[r²SCAN] AuI7Pb2 (P-1) (remark: doubtful): electron effective mass = 0.78 m0
[HSE06] CoNa4O4 (P-1), neutral Na vacancy defect (v_Na) (site 1 of 4), 36 atoms per supercell, pure elements as reference (remark: not the ground state; doubtful: it includes the strain energy of another functional's geometry): E_form = 4.04 eV
[PBEsol] ScAlN2 (P4mm), neutral Al vacancy (site 2 of 3), 48-atom cell: largest on-site spin moment = 0.217 μ_B
[HSE06] karelianite (divanadium trioxide), (10-11) facet, film 7.9 angstroms in thickness: largest on-site spin moment = 1.986 μ_B
[r2SCAN+SOC] InPt2Y2(100) slab (P4/mbm), film 7.7 angstroms in thickness: surface energy γ = 1.50 J/m2
[PBEsol] AlCr4V(101) slab (P4/mmm), film 8.2 angstroms in thickness: surface energy γ = 3.11 J/m2
[vdW-DF3-opt2] scandium sesquitelluride (C2/m), neutral interstitial Te (Te_i), 30-atom cell, Te-rich growth conditions (remark: doubtful: it includes the strain energy of another functional's geometry): E_form = 1.40 eV
[PBEsol+DMFT] CrCo5, (100) film, about 7 Å thick ({110} on the underlying cubic axes), with Fe for the outermost Co: largest long-lived d-shell local moment in the paramagnetic state = 2.009 μ_B, largest instantaneous d-shell moment m_inst = 2.494 μ_B, quasiparticle mass enhancement = 2.954
[PBEsol] Mo3N6NbTi2 (R3), W-on-Ti substitution (W_Ti) (site 1 of 2), 1/8 substitution (remark: doubtful): substitution energy = 2.56 eV
[HSE06] Se10SnZr4, free-standing 2D crystal: electron affinity (EA) = 5.24 eV
[r2SCAN+SOC] CdCu2S2SiTe2 (Fmm2), Sb-on-Te substitution (Sb_Te), 1/8 substitution (remark: doubtful: it includes the strain energy of another functional's geometry): substitution energy = 0.99 eV
[r²SCAN] TaPO5 (P4/nmm): lattice parameter along the a axis = 6.451 Å, lattice constant c = 3.996 Å, density = 5.830 g/cm3, average nearest-neighbour interatomic distance = 1.609 Å, average bond length from Ta to its 6 closest atoms = 1.989 Å